La6IrO12 in R-3, +1.6% uniaxial strain along [0001] | r2SCAN | largest spin moment on one atom 1.401 μB | energy relative to the unstrained cell 1.917 meV/atom | uniaxial stress, positive in tension 2.338 GPa
Fe2 Mo1 N1 Sc1 in P4/mmm | HSE06 (remark: not the ground state) | largest spin moment on one atom 2.618 μB